Calculated properties

1. Ir3Pd5 [P4/mmm]: GGA-PBEsol density of states N(E) averaged over approximately E_F ± 0.2 eV 1.586 states/eV per atom
2. BiAs3Se6 [P21/m], (001)-plane biaxial strain: -1.5%: HSE lattice constant a 11.56 Å, b-axis length 3.773 Å, cell parameter along the c axis 12.82 Å, mass density 5.586 g/cm³, nearest-neighbor distance averaged over all atoms 2.507 Å, shortest Bi nearest-neighbour distance 2.742 Å